compound & method & remark & migration barrier of the P_Ir–V_Ir complex in the [1-10] direction [eV] & migration barrier of the P_Ir–V_Ir complex in the [11-2] direction [eV] \\
\hline
P diffusion along the Σ3 (111)[1-10] symmetric tilt grain boundary in fcc Ir & r2SCAN meta-GGA & this method missed its lab check & 1.58 & 1.58 \\